We ran r2SCAN-L on a hafnium atom occupying a titanium lattice site (Hf_Ti) (site 3 of 3) in Ti5RhPd4 [P4/mmm] (1 in 20) and found that its near-Fermi-level density of states (DOS, window half-width ≈ 0.4 eV) is 1.210 states/eV per atom.

We ran DFT-PBEsol on a (100) slab of ZrNbN [P4/nmm] (8.2 Å film) and found that its near-Fermi-level density of states (DOS, window half-width ≈ 0.2 eV) is 0.740 states/eV per atom.

When UPt2Sn [P63/mmc] is calculated with DFT (LDA), the near-Fermi-level density of states (DOS, window half-width ≈ 0.2 eV) is 1.636 states/eV per atom, the spin polarization near E_F is 40.83 % and the maximum spin magnetic moment on a single atom is 1.027 μB.

We ran MS1 on Y2O3 [R-3c] and found that its formation energy from the elements is -3.72 eV atom⁻¹. Measurements on Y2O3 (Ia-3) find a formation enthalpy of -1906.7 kJ/mol.

We ran DFT-r2SCAN on a (001) slab of Y4CoPd [C2/c] (10.2 Å film) and found that its work function is 2.98 eV.

When LaO3 [Cmcm] is calculated with SevenNet-0 (machine-learned potential), the lowest ω_opt(Γ) (< 0 if imaginary) is 85.62 cm^-1.

We ran vdW-DF2 on a (010) slab of Co5CuAl6 [Cmmm] (6.1 Å film) (remark: doubtful: it includes the strain energy of another functional's geometry) and found that its surface energy γ is 1.37 J m-2.

When a cadmium atom occupying an aluminum lattice site (Cd_Al) (4-fold site) in Sr2Pt4Al3Si [C222] (1 in 9) is calculated with DFT-PBEsol, the ΔE_sub is 1.11 eV.

When a (11-20) slab of ordered In0.5Al0.5As [P3m1] (12.4 Å film) is calculated with DFT (LDA), the electron affinity χ is 4.11 eV.

When Sn4PtS5Se5 [Cm] is calculated with optPBE-vdW (remark: doubtful: it includes the strain energy of another functional's geometry), the formation energy from the elements is -0.40 eV atom⁻¹.

We ran rev-vdW-DF2 on Sb3Se2S [P1] and found that its near-Fermi-level density of states (DOS, window half-width ≈ 0.4 eV) is 0.163 states/eV per atom and its ΔH_mix relative to SbSe (Imm2) and SbS (Imm2) is 4.196 meV atom⁻¹.

When the neutral nitrogen vacancy (V_N) (site 2 of 2) in Y3Zr2N4 [P-3m1] (36-atom cell, from the pure elements) is calculated with DFT-HSE06 (remark: doubtful: it includes the strain energy of another functional's geometry), the defect formation energy is 3.80 eV.

We ran DFT-r2SCAN on a neutral N interstitial in Hf2MoN3 [P-6m2] (48-atom cell, from the pure elements) (remark: doubtful) and found that its defect formation energy is 1.92 eV.

We ran r2SCAN+SOC on a phosphorus atom occupying an arsenic lattice site (P_As) in HfRhAs [Pnma] (1 in 8) (remark: doubtful) and found that its near-Fermi-level density of states (DOS, window half-width ≈ 0.4 eV) is 0.218 states/eV per atom.

We ran r2SCAN+rVV10 on a neutral O interstitial in CaMgIn [I4/mmm] (30-atom cell, from the pure elements) and found that its defect formation energy is -4.75 eV.

When a gold atom occupying a copper lattice site (Au_Cu) in CaY2Cu [P4/mmm] (1 in 8) is calculated with DFT-r2SCAN, the unit-cell parameter a is 3.552 Å, the unit cell dimension c is 9.325 Å, the ⟨d_NN⟩ (dopant site, 8-fold coordination) is 3.037 Å and the change in average atomic volume is 0.760 %.